Calculated properties

- reaction Ir(MeCp)(cod)* → Ir(MeCp)* + cod* on Ir(111) precovered with 5.6 NH per nm², 1.61 nm² cell, cod: 1,5-cyclooctadiene: r2SCAN+rVV10//rev-vdW-DF2 (remark: the same calculation in rev-vdW-DF2 missed its lab check on clean surfaces' barriers; the layer has a lower arrangement that the search missed; the search may have missed a lower arrangement of the layer; the path may rise further; only an estimate, as no saddle converged) activation barrier from the adsorbed reactant 2.33 eV, energy of the transition state relative to the gas-phase reactant 0.99 eV
- elementary step HCOOH* ⟶ COOH* + H* on a Ru(0001) surface precovered with 2,3-dimethylbutadiene at 1.3 nm⁻², 1.59 nm² cell, dmbd: 2,3-dimethylbutadiene: RPBE//rev-vdW-DF2 activation barrier from the adsorbed reactant 0.62 eV, reverse activation barrier from the separately adsorbed products 1.26 eV